amorphous InGaZnO₄, O atom (of a hydroxyl; neighbours Ga at 1.95 Å (which has 4 O), In at 2.31 Å (5 O), In at 2.37 Å (5 O); H at 0.983 Å; 0.98 Å from the defect) at interstitial H (charge +1; as a hydroxyl; nearest metals Ga at 2.4 Å, Ga at 2.6 Å, In at 2.7 Å, In at 2.8 Å and In at 2.8 Å), spectral broadening 1 eV, measured ZnO peak used as the energy calibration standard by r²SCAN with half a core hole (remark: such values missed their lab check; a learned potential made the glass) → O K-edge onset energy (σ = 0.25 Mb) 533.48 eV, O K-edge XAS centroid (528–548 eV) 540.17 eV, O K-edge XAS peak position (1st of 2 peaks) 540.0 eV, O K-edge NEXAFS peak energy (2nd peak out of 2) 545.5 eV
amorphous phase of In-Ga-Zn-O with 1:1:2 cation stoichiometry, O atom (neighbours Ga at 1.86 Å (which has 4 O), Zn at 1.99 Å (4 O), In at 2.17 Å (4 O), Zn at 2.21 Å (5 O); 3.74 Å from the defect) at an O vacancy (charge 0; the missing O was bonded to 2 In and 2 Zn; nearest metals Zn at 1.7 Å, In at 1.8 Å, In at 2.5 Å, Zn at 2.6 Å and Zn at 3.5 Å), spectral broadening 1 eV, measured ZnO peak used as the energy calibration standard by r²SCAN with a full core hole (remark: such values missed their lab check; a learned potential made the glass) → O K-edge onset energy (σ = 0.25 Mb) 532.26 eV, O K-edge XAS centroid (528–548 eV) 538.50 eV, O K-edge absorption peak energy (single peak) 536.5 eV